Computed values

With ωB97X-V, we obtain for TS(MoOF₄ + SiHCl₃ → MoO(SiCl₃)F₃ + HF, gas-phase silylation) (along the singlet reaction coordinate) a distance between the Mo and F atoms of the bond being broken of 2.13 angstrom, a MBO of the breaking Mo–F bond of 0.40, a distance between the H and Si atoms of the bond being broken of 1.80 angstrom, a MBO of the breaking H–Si bond of 0.33, a Mo···Si separation in the nascent bond of 2.92 angstrom and a forming-bond Mo-Si Mayer BO of 0.53.